Computed values

Calculations on an ordered monolayer of the carboxylic acid C13H26O2 (R-COOH → RCOO* + H*, R = dodecyl, H* on a surface anion) on clean AlN(10-10) surface (grafting density 3.24 molecules/nm², 1 per simulation cell) with rev-vdW-DF2 (remark: this kind of calculation missed its lab check) yield a monolayer thickness d between the uppermost atoms of the uncoated substrate and of the molecules, neglecting H of 11.5 Å.
With HSE06 ΔSCF, we obtain for an O atom (bonded to 1 Ga at 1.81 Å and 2 Zn at 1.92 to 1.93 Å; 5.3 Å from the defect's centre; 0.3 Å into the amorphous InGa3Zn2O8 from the interface) at an O vacancy (charge 0; 1.1 Å into the amorphous HfO2 from the interface) in a stack of a-HfO₂/a-InGa₃Zn₂O₈ stack (remark: atoms' shifts narrowly missed their lab check; one small model of the interface) a ΔEB(O 1s) relative to the same atom in the defect-free system of 0.01 eV.
With RPBE//r²SCAN+rVV10, we obtain for the reaction OH(surface) + 1/2 Br2(g) → Br(surface) + 1/2 O2(g) + 1/2 H2(g) on (10-10) surface of GaN, capped with one OH per top-layer Ga and one H per top-layer N, in which 6.1 OH per nm² have been replaced by Br (surface unit cell of 0.99 nm²) (remark: not checked against measurements) an integral reaction energy at this coverage, averaged from zero coverage of 1.64 eV.
With r2SCAN meta-GGA, we obtain for a vacant Si site near the interface of Al₂O₃ on 4H-SiC(0001) (in 4H-SiC, 5.9 Å from interface 1 on the Si face (0001) facing Al₂O₃, bonded to 4 C) (remark: one site in one model; the defect moves or rebonds away from this site; the same calculation in HSE06 missed its lab check) a U_eff (q = +1) of 0.66 eV, a U_eff (q = 0) of -0.41 eV and a U_eff (q = -1) of 0.81 eV.
With HSE06 ΔSCF on r²SCAN+rVV10 geometries, we obtain for an O atom (bonded to C; O-C 1.15 Å) of intact adsorbed Cr(CO)6 on hydroxylated (-111) face of monoclinic-phase HfO₂ bearing 2.3 terminal and 2.3 bridging OH groups per square nanometer (areal coverage of 0.76 per square nanometer) (remark: its lab check passed, but had no case like this; a bond of the surface opens) an O 1s BE (vs. E_vac of the adsorbate-free surface, one-point calibration to experiment) of 538.07 eV and a ΔBE(O 1s) vs. the substrate peak of 2.87 eV.
With RPBE//rev-vdW-DF2, we obtain for the reaction MoO2(acac)2* → MoO2(acac)* + acac* on Mo(321) precovered with 5.4 CH3 per nm² (1.67 nm² cell, acac: acetylacetonate) (remark: the barrier may be far too high, as the path may not begin at the reactant's lowest pose; the layer rearranges into a higher form than its reference, and a lower one may exist; the search may have missed a lower arrangement of the layer; DFT didn't follow the whole path) an ETS − E(gas-phase reactant) of 0.99 eV.
With HSE06 on r²SCAN geometries, we obtain for an O atom (bonded to 2 In and 1 Ga; 3.19 Å from the defect) at interstitial H (charge -1; as a hydroxyl; nearest metals Ga at 2.4 Å, In at 2.5 Å, In at 2.6 Å, In at 2.6 Å and In at 2.9 Å) in amorphous In-Ga oxide (In:Ga = 2:1) (remark: such values missed their lab check; a learned potential made the glass; it may ionize in a larger cell; metals trap two of the electrons, and in HSE06 such forms are almost never as stable as charge +1) a ¹⁷O QCC (C_Q) of 5.00 MHz.
Calculations on an O atom (bonded to 2 Ga and 1 Zn; 3.21 Å from the defect) at an O vacancy (charge +2; the missing O was bonded to 2 Ga and 1 Zn; nearest metals Ga at 2.1 Å, Zn at 2.1 Å, Ga at 2.5 Å, Zn at 2.8 Å and Ga at 3.1 Å) in amorphous Ga-Zn oxide (Ga:Zn = 2:1) with LAK on r²SCAN geometries (remark: such values missed their lab check; a learned potential made the glass; includes a lasting rearrangement of the glass) yield a ¹⁷O QCC (C_Q) of 4.78 MHz.
Calculations on the bond scission of adsorbed CHCCHCHCO that gives CHCCHCHC* and O* on iridium (100) with rev-vdW-DF2 (remark: this method missed its lab check) yield an ETS − EIS, with the adsorbed reactant as initial state of 0.78 eV.
With r²SCAN-D4//ωB97X-D3(BJ), we obtain for the reaction Cr(CO)₅(OH₂)(g) + e⁻ → Cr(CO)₄(OH₂)(g) + CO⁺(g) + 2e⁻ (remark: not checked against measurements) a thermochemical threshold at 0 K of 15.42 eV.
With HSE06 ΔSCF on r²SCAN geometries, we obtain for a pair made of Be incorporated on the B sublattice and a missing N atom in c-boron nitride (charge 0, atom: N with 3 B at 1.52 to 1.54 Å and 1 Be at 1.63 Å, 1.6 Å from the defect) (remark: such values missed their lab check) a change in nitrogen 1s binding energy from its perfect-crystal value of -0.98 eV.
With r²SCAN+rVV10, we obtain for Fe_3 on the (101) surface of α-cristobalite SiO₂ bearing 4.9 F atoms per nm² (unreacted with the surface) (remark: this method missed its lab check; rests on an intact structure that is metastable against reacting with the surface; the flat form isn't level) an E_upright/heaped − E_flat of -0.23 eV.
Calculations on a V_O defect in the vicinity of the interface between a-Al₂O₃ and the (11-20) surface of ZnO (d = 2.4 Å from interface 2 into ZnO, NN: 4 Zn) with TASK (remark: one site in one model; a metastable level in HSE06; not converged with the cell's size; the same calculation in HSE06 missed its lab check) yield a defect transition level (+2/+1) above EV of ZnO of 1.14 eV and a defect transition level (+1/0) above EV of ZnO of 0.65 eV.
Calculations on a C atom (in C9H15Pt; bonded to H, 2 C and Pt; one of 3 alike) of the adsorbed product of the step Pt(MeCp)Me3 → C9H15Pt* + H* (Pt(MeCp)Me3 dissociates at a C-H bond of the ring's methyl) on Pt(111), with a quarter layer of O in fcc hollows (2×2) (coverage 0.94 per nm²) with RPBE ΔSCF on r²SCAN+rVV10 geometries (remark: not checked against measurements; the program warned about the relaxation's electronic state; the product may have lower forms) yield a core-level C 1s binding-energy shift (relative to C bonded to H, 2 C and Pt in gaseous Pt(MeCp)Me3, C-C 1.43 Å, C-Pt 2.33 Å, after adding the adsorbate-free surface's work function) of -0.09 eV.
With r2SCAN meta-GGA, we obtain for H interstitial near the a-SiO₂/β-Ga₂O₃(010) interface (distance to interface 2 = 0.6 Å, in a-SiO₂, CN(O) = 1 at q = +1, CN(Ga) = 1 at q = -1) (remark: one site in one model; shallow levels aren't counted) a stable charge across the gap of β-Ga2O3 of 1 e.
Calculations on the reaction MoP(PF3)2* → Mo(PF3)2* + P* on Mo/N-terminated β-Mo2N(001) with r²SCAN+rVV10//rev-vdW-DF2 (remark: the same calculation in rev-vdW-DF2 missed its lab check; the saddle has no imaginary mode on a rigid slab) yield an ETS − EIS, with the adsorbed reactant as initial state of 0.03 eV.